With DFT-r2SCAN, we obtain for Pb substituting for Al in W2AlGaB2 (space group C2) (1 in 5) an energy of substitution of 4.03 eV.
With DFT-PBEsol, we obtain for Nb_Ti in Ta2TiC3 (space group No. 139) (on 1 of 5 sublattice sites) an energy of substitution of 0.76 eV.
Calculations on N_S (site 2 of 3) in ordered MoS1.5Se0.5 (space group No. 156) (on 1 of 12 sublattice sites) with PET-OMat-S+D3(BJ) (machine-learned potential) yield an energy of substitution of 1.98 eV.
Calculations on Se_C in TiTaCN (space group No. 160) (on 1 of 7 sublattice sites) with DFT (LDA) (remark: doubtful: it includes the strain energy of another functional's geometry) yield an energy of substitution of 3.18 eV.
Calculations on Si_Sb in a sheet of BiSbSeTe2 (on 1 of 4 sublattice sites) with LAK (remark: doubtful: it includes the strain energy of another functional's geometry) yield an energy of substitution of 1.38 eV.
Calculations on P_Te in ordered Mg0.25Zn0.75S0.75Te0.25 (space group No. 156) (on 1 of 4 sublattice sites) with r2SCAN+D3(BJ)-ATM (remark: doubtful: it includes the strain energy of another functional's geometry) yield an energy of substitution of 0.52 eV.
Calculations on Br_S (site 1 of 6) in CdZn5S6 (space group No. 156) (on 1 of 18 sublattice sites) with vdW-DF-cx (remark: doubtful: it includes the strain energy of another functional's geometry) yield an energy of substitution of 1.77 eV.
With RPBE, we obtain for Pb_In in InSe (indium monoselenide) (space group No. 58) (on 1 of 16 sublattice sites) (remark: doubtful: it includes the strain energy of another functional's geometry) an energy of substitution of 0.64 eV.
Calculations on Sb_Sn (4-fold site) in Sn3N4 (tin nitride) (space group No. 141) (on 1 of 12 sublattice sites) with DFT-PBE (remark: doubtful) yield an energy of substitution of 1.23 eV.
With r2SCAN+rVV10, we obtain for C_N (site 4 of 4) in Ge2HfN4 (space group No. 9) (on 1 of 16 sublattice sites) (remark: doubtful: it includes the strain energy of another functional's geometry) an energy of substitution of 2.45 eV.
With DFT (LDA), we obtain for Re_Nb in WNbSi4 (space group No. 12) (on 1 of 6 sublattice sites) (remark: doubtful: it includes the strain energy of another functional's geometry) an energy of substitution of 0.16 eV.
Calculations on Ge_Al (next to 6 Al and 6 Ta) in Ta3Al5 (space group No. 123) (on 1 of 20 sublattice sites) with PET-OMAD-S (machine-learned potential) yield an energy of substitution of 0.47 eV.
With DFT-PBEsol, we obtain for Fe_W in Ta2WMo2C5 (space group No. 156) (on 1 of 4 sublattice sites) an energy of substitution of 1.45 eV.
Calculations on Sn substituting for Ga in GaP (space group I-4m2) (under +2.4% of biaxial strain in the (001) plane, 1 in 16) with PBEsol+D3 (remark: doubtful: it includes the strain energy of another functional's geometry) yield an energy of substitution of 1.56 eV.
With DFT (LDA), we obtain for Ga_Si (next to 4 Ge) in ordered Si0.5Ge0.5 (space group No. 38) (-1.2% (100) biaxial strain ({110} of the parent cubic lattice), 1 out of 16 replaced) (remark: doubtful: it includes the strain energy of another functional's geometry) an energy of substitution of 0.28 eV.
Calculations on W substituting for Mo in TiMoCN (space group P3m1) (1 in 9) with DFT-r2SCAN (remark: doubtful: the cells may differ in a second way, such as a distortion that only some of them made, so their differences needn't come from the stated change) yield an energy of substitution of 0.09 eV.
With DFT-r2SCAN, we obtain for Hg_In in fcc indium (on 1 of 27 sublattice sites) an energy of substitution of 0.08 eV.
Calculations on Cl substituting for Se (next to 3 Nb) in NbMoSe4 (space group P-6m2) (1 in 16) with rev-vdW-DF2 yield an energy of substitution of -1.15 eV.
With DFT-PBEsol, we obtain for In_Sn in NbSnS2 (space group No. 194) (on 1 of 8 sublattice sites) an energy of substitution of 0.05 eV.
With DFT-r2SCAN, we obtain for Bi_Mg in ordered Mg0.25Zn0.75O (space group No. 156) (on 1 of 4 sublattice sites) an energy of substitution of 6.36 eV.
Calculations on Ru_Co (next to 6 Si and 2 Zr) in Zr3Co2Ni2Si5 (space group No. 25) (on 1 of 4 sublattice sites) with MACE-MPA-0 (machine-learned potential) yield an energy of substitution of 0.09 eV.
With DFT-r2SCAN, we obtain for Ge_Bi (site 2 of 2) in Ga4Bi3Sb (space group No. 107) (on 1 of 12 sublattice sites) (remark: doubtful: it includes the strain energy of another functional's geometry) an energy of substitution of 0.53 eV.
Calculations on Se_As in marcasite-type ruthenium diarsenide (space group No. 58) (on 1 of 16 sublattice sites) with PET-OMAD-S (machine-learned potential) yield an energy of substitution of 0.02 eV.
With revPBE, we obtain for Ge_N (next to 3 Si and 1 Zn) in ZnSiN2 (zinc silicon nitride) (space group No. 156) (on 1 of 18 sublattice sites) (remark: doubtful: it includes the strain energy of another functional's geometry) an energy of substitution of 3.51 eV.